Calculated properties

InGaZnO4 in the amorphous phase, In atom (bonded to 6 O; to 5 O without the defect; 2.88 Å from the defect) at interstitial H (charge -1; as a hydroxyl; nearest metals Zn at 2.4 Å, Zn at 2.6 Å, In at 2.8 Å, In at 2.8 Å and In at 2.9 Å); LAK on r2SCAN geometries (remark: such values missed their lab check, which had only other elements; a learned potential made the glass; it may ionize in a larger cell; metals trap two of the electrons, and in HSE06 such forms are almost never as stable as charge +1; the sign means little, as η is near 1); ¹¹⁵In NMR quadrupolar coupling parameter C_Q: 259 MHz